DFT results

r²SCAN predicts that tetragonal ZnCoGe in P4/nmm, no. 129 has a K_0 of 133 GPa.